Simulation summary

[GGA-PBEsol] PbSn2Ta9 (#12): cell volume per atom = 18.3 Å^3/atom
[r²SCAN] Sr2Au (Fm-3m): cell volume per atom = 37.0 Å^3/atom